amorphous InGaZnO4 with a low mass density of 4.75 g cm⁻³, O atom (bonded to 2 In and 2 Zn; 3.41 Å from the defect) at an O vacancy (charge +2; the missing O was bonded to 3 In; nearest metals In at 2.2 Å, In at 2.3 Å, In at 2.6 Å, Ga at 3.3 Å and Zn at 3.7 Å) | HSE06 on r2SCAN geometries (remark: such values missed their lab check; a learned potential made the glass; includes a lasting rearrangement of the glass) | C_Q(¹⁷O) -3.48 MHz